compound & system & method & remark & Si_Cu–V_Cu pair migration barrier along [-101] [eV] & Si_Cu–V_Cu pair migration barrier along [1-21] [eV] \\
\hline
Si diffusion along the coincidence-site-lattice interface between Cu(111) and N-terminated WC-structured TaN(0001) & near-coincidence 4:3 cell, rotated through 30°, TaN layer under -0.6% and -0.6% in-plane strain & DFT (r2SCAN) & this method missed its lab check; an idealized interface & 0.91 & 0.91 \\